DFT results

We ran MACE-MPA-0 (machine-learned potential) on PtAu2InBi (P3m1) and found that its lowest zone-centre optic mode frequency (negative when imaginary) is 12.49 1/cm.
We ran DFT-PBEsol on Ti2Ni4InGa (P4/mmm) and found that its lowest zone-centre optic mode frequency (negative when imaginary) is 78.77 1/cm.
We ran MACE-MPA-0 (machine-learned potential) on Ba$_4$CuAgSc$_2$O$_8$ (#139) and found that its lowest zone-centre optic mode frequency (negative when imaginary) is -193.2 1/cm.
We ran DFT-PBEsol on Sr$_2$RhCoN (#123) and found that its lowest zone-centre optic mode frequency (negative when imaginary) is 40.14 1/cm.
When MoSnS2Se2 (C2/m) is calculated with rVV10, the lowest zone-centre optic mode frequency (negative when imaginary) is -86.43 1/cm.
When Al$_3$Ga$_2$P$_2$As$_3$ (#8) is calculated with GFN1-xTB (tight binding), the lowest zone-centre optic mode frequency (negative when imaginary) is 59.66 1/cm.
We ran MACE-MPA-0+D3(BJ) (machine-learned potential) on LuInCl6 (C2/c) and found that its lowest zone-centre optic mode frequency (negative when imaginary) is 34.71 1/cm.
We ran SevenNet-l3i5 (machine-learned potential) on IrTi$_7$ (#139) (remark: doubtful: it relaxed to a cell whose proportions differ from the given one's by over 8%) and found that its lowest zone-centre optic mode frequency (negative when imaginary) is 83.57 1/cm.
When Cr3Ru4Zn (R-3m) is calculated with DFT-PBEsol, the lowest zone-centre optic mode frequency (negative when imaginary) is 98.83 1/cm.
When Mo$_8$Pd (#139) is calculated with EAM (force field), the lowest zone-centre optic mode frequency (negative when imaginary) is 125.2 1/cm.
We ran DFT-PBEsol on HfWTi$_2$Si$_4$ (#25) and found that its lowest zone-centre optic mode frequency (negative when imaginary) is 78.39 1/cm.
When C$_6$H$_{11}$I$_3$N$_2$O (#14) is calculated with DFT-PBEsol, the lowest zone-centre optic mode frequency (negative when imaginary) is 12.08 1/cm.
We ran DFT-PBEsol on AuMg$_5$Ga$_4$ (#166) and found that its lowest zone-centre optic mode frequency (negative when imaginary) is 31.87 1/cm.
We ran DFT-PBEsol on Ti$_2$ZrC (#194) and found that its lowest zone-centre optic mode frequency (negative when imaginary) is 19.46 1/cm.
We ran SevenNet-l3i5+D3(BJ) (machine-learned potential) on C$_{20}$H$_{10}$Cl$_8$O$_4$ (#2) and found that its lowest zone-centre optic mode frequency (negative when imaginary) is 17.57 1/cm.
When Sr$_3$Hg$_2$P$_4$ (#12) is calculated with PET-MAD-S 1.6 (machine-learned potential), the lowest zone-centre optic mode frequency (negative when imaginary) is 48.59 1/cm.
We ran PET-OMat-S (machine-learned potential) on HfTaO$_4$ (#113) and found that its lowest zone-centre optic mode frequency (negative when imaginary) is 87.80 1/cm.
When C$_{10}$Br$_{22}$ (#2) is calculated with HSE06+D3(BJ) (remark: doubtful: the cells may differ in a second way, such as a distortion that only some of them made, so their differences needn't come from the stated change), the lowest zone-centre optic mode frequency (negative when imaginary) is 12.25 1/cm.
We ran PET-MAD-S 1.6 (machine-learned potential) on Sr$_2$RuCuZn$_6$ (#12) and found that its lowest zone-centre optic mode frequency (negative when imaginary) is 51.65 1/cm.
When Y$_4$Hf$_3$Ge$_3$O$_{18}$ (#8) is calculated with MACE-MPA-0 (machine-learned potential), the lowest zone-centre optic mode frequency (negative when imaginary) is -161.5 1/cm.
When Ir$_2$Ni$_2$Ge$_3$Si (#6) is calculated with PET-OMat-S (machine-learned potential), the lowest zone-centre optic mode frequency (negative when imaginary) is 80.36 1/cm.
When V$_5$Ru$_4$Pt (#123) is calculated with PET-OMat-S (machine-learned potential), the lowest zone-centre optic mode frequency (negative when imaginary) is 55.91 1/cm.
When VCo$_2$Pb (#225) is calculated with DFT (r2SCAN), the lowest zone-centre optic mode frequency (negative when imaginary) is 168.9 1/cm.
When CdRhTe (F-43m) is calculated with DFT-PBEsol, the lowest zone-centre optic mode frequency (negative when imaginary) is 123.0 1/cm.
When Al$_2$PoTe$_2$ (#44) is calculated with optB88-vdW, the lowest zone-centre optic mode frequency (negative when imaginary) is 27.07 1/cm.
When Mg$_4$PtRh (#65) is calculated with PET-OMat-S (machine-learned potential), the lowest zone-centre optic mode frequency (negative when imaginary) is 105.3 1/cm.
When Mo3Cr2 (P4/mmm) is calculated with PET-OMat-S (machine-learned potential), the lowest zone-centre optic mode frequency (negative when imaginary) is 63.51 1/cm.
When CaAgPb2 (P4/nmm) is calculated with DFT-PBEsol, the lowest zone-centre optic mode frequency (negative when imaginary) is 24.33 1/cm.
We ran DFT (LDA) on Pt5AuP (P4/mmm) and found that its lowest zone-centre optic mode frequency (negative when imaginary) is 57.37 1/cm.
When carbon dioxide (#167) (under 4 GPa) is calculated with BLYP+D3, the lowest zone-centre optic mode frequency (negative when imaginary) is 59.25 1/cm.
We ran HISS on V3C2 (Cmcm) and found that its lowest zone-centre optic mode frequency (negative when imaginary) is 182.9 1/cm.
We ran SevenNet-0 (machine-learned potential) on Mn$_2$Co$_5$ (#166) and found that its lowest zone-centre optic mode frequency (negative when imaginary) is 64.44 1/cm.